Computed values

formula  space group  method  d<sub>NN</sub>(Co–Zn) [angstrom]  Zn–Zn nearest-neighbor distance [angstrom]  d<sub>NN</sub>(Y–Zn) [angstrom]  d<sub>NN</sub>(Y–Co) [angstrom]
monoclinic Y<sub>2</sub>CoZn<sub>3</sub>  Cm  r2SCAN  2.51  2.52  2.98  3.00